DFT results

## ScTaCo2Bi2 intermetallic (Pmn21), (100) slab, 4.3 Å film
HSE06 results
ionization potential: 4.36 eV

## K2HgTe2 (potassium mercury telluride) (C2/m), (010) slab, 10.6 Å film
LDA results
ionization potential: 4.87 eV

## KO3Br (11-20) (R3m), 5.9 Å film
LDA results
ionization potential: 6.84 eV

## α-UO3 (P-3m1), (10-10) surface, 19.5 Å film
r²SCAN+D3(BJ) results
ionization potential: 7.72 eV

## AlB2P2As (100) (C2), 5.1 Å film
LDA results
ionization potential: 5.15 eV

## SnPtSSe3 (Cm), 2D sheet, 1 layer
vdW-DF2 results
remark: doubtful
ionization potential: 6.18 eV

## Bi2Ge2O7 (110) (C2/m), 5.7 Å film
LDA results
ionization potential: 6.82 eV

## ordered Cd0.2Zn0.8Se0.4Te0.6 (010) (Cm), 6.3 Å film
vdW-DF2 results
ionization potential: 5.67 eV